amorphous indium zinc oxide with an atomic In:Zn ratio of 2:1, O atom (neighbours Zn at 1.96 Å (which has 4 O), In at 2.18 Å (5 O), In at 2.19 Å (6 O), In at 2.20 Å (5 O); 2.42 Å from the defect) at an O vacancy (charge +2; the missing O was bonded to 2 In and 2 Zn; nearest metals Zn at 2.1 Å, In at 2.4 Å, Zn at 2.5 Å, In at 2.7 Å and In at 3.2 Å) | r2SCAN with a full core hole (remark: such values missed their lab check; a learned potential made the glass) | O K-edge XAS onset shift vs. the same atom in the defect-free structure -0.43 eV | O K-edge NEXAFS centroid shift referenced to the same atom without the defect -0.07 eV